First-principles data

At the RPA+rSE@PBEsol//r2SCAN+rVV10 level, ZnEt2 adsorbed on Si0.5Ge0.5(100)-(2×1), with one H on each dimer atom (coverage 0.82 per nm², intact) (remark: not checked against measurements; one random arrangement of the alloy; at best metastable, as a reacted form is lower in r2SCAN+rVV10) shows an E_slab+ads − E_slab − E_ads,free of -0.57 eV.

According to PBEsol on r2SCAN+rVV10 geometries, the 180° domain wall on (11-20) in wurtzite Al0.875B0.125N (the armchair inversion boundary, one random arrangement of 240 sites) (remark: not checked against measurements) has a domain wall energy of 309 mJ/m² and an average domain wall migration barrier per unit area for a one-step advance of a flat wall of 253 mJ/m².

According to PBEsol, Mn→Al substitution (Mn in place of Al) at the Σ3 (111)[1-10] symmetric tilt GB in CsCl-structure RuAl (one solute atom per 0.62 nm²) (remark: not checked against measurements) has a solute binding energy at the most stable site relative to a substitutional site in bulk RuAl, negative if bound of 0.05 eV.

At the transition-state theory on r2SCAN-D4//PBE0-D3(BJ) level, the gas-phase reaction IrHCl2 → IrCl + HCl (remark: not checked against measurements; the saddle lies below the separated products; spin-orbit coupling is treated only roughly) shows a log10 of the HPL rate constant k∞ in s⁻¹ at 200 °C of -13.5, a log10 of the HPL rate constant k∞ in s⁻¹ at 300 °C of -8.3 and a log10 of the HPL rate constant k∞ in s⁻¹ at 400 °C of -4.7.

At the PBE0-D3(BJ)//ωB97X-D3(BJ) level, cleavage of the WClBr–Cl bond in gas-phase WCl2Br (remark: not checked against measurements; a ground state's spin is unsure) shows a ΔE_diss(0 K) of 4.43 eV.

At the scalar-relativistic CCSD(T) level, an isolated pair of neutral Pd and I atoms (lowest electronic state found, relative to the separate atoms) (remark: not checked against measurements) shows a V(r = 1 Å) of 277.3 eV, a V(r = 1.1 Å) of 176.1 eV, a V(r = 1.2 Å) of 111.6 eV, a V(r = 1.3 Å) of 70.98 eV, a V(r = 1.4 Å) of 44.79 eV and a V(r = 1.5 Å) of 27.87 eV.

According to B2GP-PLYP-D3(BJ)//ωB97X-D3(BJ), gaseous SiMe3(OMe) (name: methoxytrimethylsilane) (remark: not checked against measurements) has an IE_v of 9.97 eV and an AIE of 9.17 eV.

At the r2SCAN+rVV10 level, a (110)-cut slab of alpha-PbO2-type TiO2 (Pbcn) with 3 cationic layers and vacuum on both sides (indexed on a 4.5 × 5.5 × 4.9 Å cell, bare) (remark: not checked against measurements; the k-mesh can miss a band edge) shows an ionisation energy (mean of both faces) of 7.61 eV, an E_ea averaged over the two sides of 4.57 eV and a calculated bandgap energy (counting any surface states) of 3.04 eV.

At the r2SCAN+rVV10 level, CoCp2 adsorbed on bare α-quartz SiO2(0001), closed by siloxane bridges (coverage 0.70 per nm², intact) shows a min. nonbonded d(H···O), H in adsorbate, O in surface of 2.61 Å, a largest change in Co–C bond distance upon adsorption of 0.073 Å and a largest change in C-C bond length on adsorption of 0.037 Å.

According to PBE0-D3(BJ)/SMD//B3LYP-D4, the oxidation of a model Si(100) site by H2O2 in water (Si-Si bond of SiHF-Si, edge of a Si10 cage with H caps) (3 further explicit waters, etchant at 1 mol/L, multistep oxidation) (remark: this method missed its lab check; in ωB97M-V/SMD it lies below a neighboring minimum, so is no barrier from that side) has an activation free energy ΔG‡ from the isolated reactants to TS1 at 25 °C (H transfer with formation of the Si-O bond) of 41.1 kJ mol⁻¹.

According to PBEsol, the band of the O-H stretch of hydrogen-bonded OH bonded to two Hf (the higher in wavenumber of 2 such; one mode per cell) at the reacting site after the step O-H* + HfI4 → O-HfI3* + HI on hydroxylated monoclinic HfO2(-111), with 2.3 terminal OH and 2.3 bridging OH per nm² (1.3 nm² cell) (remark: not checked against measurements; the product may have lower forms; rough, from few k-points) has a sum of the two in-plane components of the infrared intensity per cell of 1300 km/mol.

According to r2SCAN, the point defect Sn_Ga in β-Ga2O3 (charge +1, on the Ga site with 6 O at 1.94 to 2.07 Å) (remark: such values missed their lab check) has an O 1s ΔBE (initial state, defective minus perfect crystal, 3-atom average at 2.0 Å from the defect center) of 0.77 eV, an O 1s ΔBE (initial state, defective minus perfect crystal, 3-atom average at 2.1 Å from the defect center) of 0.70 eV and an O 1s initial-state CLS (binding-energy scale, perfect-crystal reference) of one atom at a distance of 3.4 Å from the defect centre of 0.44 eV.

At the HSE06-D3(BJ)//r2SCAN+rVV10 with a ωB97M-V cluster correction level, the etch step (*Si)SiF3 + HF(g) + H2O(g) → *SiH + H2O(g) + SiF4(g) (HF breaking the last Si-Si back bond, with H2O as the proton's relay; once the site has reacted with 2 HF) on (111) surface of silicon with one H atop every top-layer Si atom (1.15 nm² cell) (remark: r2SCAN+rVV10 missed its lab check on barriers; a lower path may exist) shows an activation barrier relative to the adsorbed state of 1.31 eV, a transition state energy with respect to the separated reactants of 0.60 eV, a reverse activation energy from the adsorbed products of 2.13 eV and an overall energy barrier, desorption included (largest energy rise from any state to any later state) of 1.31 eV.

At the r2SCAN level, an In atom (neighbours O at 2.04, 2.09, 2.11, 2.26 and 2.28 Å; nearest metal Zn at 3.05 Å; 4.78 Å from the defect) at an O vacancy holding two H (charge +1; as two H on metals; the missing O was bonded to 4 Zn; nearest metals Zn at 1.8 Å, Zn at 1.9 Å, Zn at 2.3 Å, Zn at 2.4 Å and Zn at 3.1 Å) in amorphous In-Zn mixed oxide with a molar In-to-Zn ratio of 1:5 (remark: a learned potential made the glass; the structure isn't a minimum in HSE06; this form is never the stable one in HSE06) shows a s-projected atomic spin population (PAW sphere) of -0.002 electrons, an α minus β p-electron population in the atom's PAW sphere of -0.001 electrons and a l = 2 spin population in the atom's PAW augmentation sphere of 0.001 electrons.

At the LC-ωPBE-D3(BJ)/SMD//B3LYP-D4 with no outer waters level, the aqueous conversion of [CeF3(OH)]⁻ (tetrahedral, doublet) to [CeF3(OH)(H2O)2]⁻ (octahedral, doublet) (balanced by liquid water) (remark: not checked against measurements) shows a ΔG⦵ at 25 °C of 14.6 kJ mol⁻¹.

According to dielectric-dependent range-separated hybrid r2SCAN, substitutional Ti on the Mo site in freestanding 2H-MoSe2 monolayer has a most stable charge state for E_F at midgap of -1 e, a maximum stable charge state of 1 e and a lower end of the range of stable charges of -2 e.